crystal & symmetry & system & method & remark & surface energy per unit area [J/m2] \\
\hline
SnO2 & No. 227 & (001) facet, 9.0 Å film & LAK & doubtful: it includes the strain energy of another functional's geometry & 1.08 \\
CaRuSn & P4/nmm & (100) surface, 11.3 Å film & r2SCAN & - & 1.22 \\